DFT results

an O vacancy with added F near the interface of amorphous SiO2 on amorphous InGaZnO4, 5.6 Å into the amorphous SiO2 from interface 1
functional: DFT-HSE06
remark: one site in one model; a lower state of another sort isn't counted; not checked against measurements
F binding energy relative to interstitial F 3.8 Å into a-SiO2, positive if bound, E_F at the VBM of a-InGaZnO4: 3.29 eV